Simulation summary

We ran r²SCAN on orthorhombic EuBiW2O9 (space group No. 62) and found that its field gradient Vzz (Bi) is -39.0 ×10²¹ V/m², its field gradient's asymmetry (Bi) is 0.48, its quadrupole coupling size (Bi) is 398 MHz and its highest NQR line (Bi) is 65.1 MHz.
We ran r²SCAN+rVV10 on hexagonal PuBr2F (space group No. 194) and found that its hole mass (in the ab plane) is 14 m_e.
When monoclinic Ba3AgSn3 (space group No. 12) is calculated with r²SCAN, the electrons per atom (filled shells, Ba 5p) is 6.0, the band centre from the Fermi level (filled shells, Ba 5p) is -13.90 eV, the electrons per atom (filled shells, Ag 4d) is 9.9, the band centre from the Fermi level (filled shells, Ag 4d) is -4.57 eV, the electrons per atom (filled shells, Sn 5s) is 1.6 and the band centre from the Fermi level (filled shells, Sn 5s) is -6.88 eV.
When orthorhombic Nb3V2Mo3 (space group No. 71) is calculated with r²SCAN, the bulk modulus is 212 GPa.
We ran r²SCAN on monoclinic Ba2Ag2In3 (space group No. 12) and found that its reflectance (450 nm) is 52 %, its reflectance (550 nm) is 55 %, its reflectance (633 nm) is 56 % and its reflectance (650 nm) is 57 %.
We ran r²SCAN on rhombohedral ZnAl4 (space group No. 166) and found that its elastic constant (C11) is 143 GPa, its elastic constant (C12) is 69.2 GPa, its elastic constant (C13) is 64.8 GPa, its elastic constant (C33) is 145 GPa, its elastic constant (C44) is 35.1 GPa and its elastic constant (C14) is -3.1 GPa.
We ran r²SCAN shifted to the HSE06 gap on orthorhombic AgReO4 (space group No. 31) and found that its onset of direct absorption at 1 per μm is 4.14 eV, its calculated onset above band gap is 0.26 eV, its onset of direct absorption at 10 per μm is 4.17 eV, its direct absorption at 589 nm is 0.00 per μm and its efficiency of an ideal solar cell 0.5 μm thick by direct absorption is 0.0 %.
We ran r²SCAN+rVV10 on monoclinic Ga2Te2ICl (space group No. 8) and found that its mean electron mass is 0.34 m_e.